Crystal, Case, Theory, Remark, C_Q (e²qQ/h) of ¹⁷O [MHz]
amorphous InGaZnO4, "O atom (bonded to 1 In, 1 Ga and 2 Zn; 2.48 Å from the defect) at an O vacancy holding one H (charge +1; as H on metal; the missing O was bonded to 3 In and 1 Ga; nearest metals Ga at 1.9 Å, In at 2.2 Å, In at 2.4 Å, In at 2.6 Å and Ga at 3.6 Å)", HSE06 on r²SCAN geometries, such values missed their lab check; a learned potential made the glass, 2.25